First-principles data

Within r2SCAN, MgCrO4 [C2/m] is found to have a highest phonon frequency ω_max of 1087 cm^-1, a frequency of the uppermost LO branch as q → 0 of 1087 cm^-1, an average phonon wavenumber of 426 cm^-1, an equivalent Debye temperature for the first phonon frequency moment of 818 K, a width of the widest forbidden frequency range between phonon bands of 261 cm^-1 and a zero-point energy (ZPE) of 79.3 meV per atom.
sulvanite-type copper niobium sulfide was studied in r2SCAN, where its highest phonon frequency ω_max equals 442 cm^-1, its frequency of the uppermost LO branch as q → 0 equals 442 cm^-1, its average phonon wavenumber equals 212 cm^-1, its equivalent Debye temperature for the first phonon frequency moment equals 406 K, its width of the widest forbidden frequency range between phonon bands equals 140 cm^-1 and its zero-point energy (ZPE) equals 39.4 meV per atom.
CaNbF6 [P-1, no. 2] was studied in r2SCAN, where its highest phonon frequency ω_max equals 650 cm^-1, its frequency of the uppermost LO branch as q → 0 equals 650 cm^-1, its average phonon wavenumber equals 240 cm^-1, its equivalent Debye temperature for the first phonon frequency moment equals 460 K, its width of the widest forbidden frequency range between phonon bands equals 11 cm^-1 and its zero-point energy (ZPE) equals 44.6 meV per atom.
Within r2SCAN, NASICON-type sodium zirconium arsenate is found to have a highest phonon frequency ω_max of 1032 cm^-1, a frequency of the uppermost LO branch as q → 0 of 1032 cm^-1, an average phonon wavenumber of 390 cm^-1, an equivalent Debye temperature for the first phonon frequency moment of 748 K, a width of the widest forbidden frequency range between phonon bands of 297 cm^-1 and a zero-point energy (ZPE) of 72.6 meV per atom.
Within r²SCAN+U, Y2FeSbO7 [Imma, no. 74] is found to have a highest phonon frequency ω_max of 799 cm^-1, an average phonon wavenumber of 354 cm^-1, an equivalent Debye temperature for the first phonon frequency moment of 680 K, a width of the widest forbidden frequency range between phonon bands of 0 cm^-1, a zero-point energy (ZPE) of 65.9 meV per atom and a specific heat capacity at constant volume cV (T = 298 K) of 0.452 J g⁻¹ K⁻¹.
Within r2SCAN, Rb2Tl2PdO6 [C2/m, no. 12] is found to have a highest phonon frequency ω_max of 557 cm^-1, a frequency of the uppermost LO branch as q → 0 of 557 cm^-1, an average phonon wavenumber of 272 cm^-1, an equivalent Debye temperature for the first phonon frequency moment of 523 K, a width of the widest forbidden frequency range between phonon bands of 16 cm^-1 and a zero-point energy (ZPE) of 50.7 meV per atom.
samarium oxyfluoride [R-3m, no. 166] was studied in r2SCAN, where its highest phonon frequency ω_max equals 566 cm^-1, its frequency of the uppermost LO branch as q → 0 equals 566 cm^-1, its average phonon wavenumber equals 281 cm^-1, its equivalent Debye temperature for the first phonon frequency moment equals 539 K, its width of the widest forbidden frequency range between phonon bands equals 0 cm^-1 and its zero-point energy (ZPE) equals 52.3 meV per atom.
Within r²SCAN+U, Sr2LaCoMnO7 [Cm, no. 8] (remark: may be too low, without LO-TO splitting) is found to have a highest phonon frequency ω_max of 671 cm^-1.
Within r2SCAN, Pr3AsS5Cl2 [Cc] is found to have a highest phonon frequency ω_max of 371 cm^-1, a frequency of the uppermost LO branch as q → 0 of 371 cm^-1, an average phonon wavenumber of 178 cm^-1, an equivalent Debye temperature for the first phonon frequency moment of 342 K, a width of the widest forbidden frequency range between phonon bands of 14 cm^-1 and a zero-point energy (ZPE) of 33.2 meV per atom.
Within r2SCAN, LaOTeSe2 [P4/nmm, no. 129] is found to have a highest phonon frequency ω_max of 502 cm^-1, an average phonon wavenumber of 164 cm^-1, an equivalent Debye temperature for the first phonon frequency moment of 314 K, a width of the widest forbidden frequency range between phonon bands of 8 cm^-1, a zero-point energy (ZPE) of 30.5 meV per atom and a specific heat capacity at constant volume cV (T = 298 K) of 0.264 J g⁻¹ K⁻¹.
Ba3Fe2NbO9 [P-3m1, no. 164] was studied in r²SCAN+U (remark: may be too low, without LO-TO splitting), where its highest phonon frequency ω_max equals 753 cm^-1.
Within r²SCAN+rVV10, GeSe2 [Ibam] is found to have a highest phonon frequency ω_max of 335 cm^-1, an average phonon wavenumber of 159 cm^-1, an equivalent Debye temperature for the first phonon frequency moment of 304 K, a width of the widest forbidden frequency range between phonon bands of 0 cm^-1, a zero-point energy (ZPE) of 29.5 meV per atom and a specific heat capacity at constant volume cV (T = 298 K) of 0.304 J g⁻¹ K⁻¹.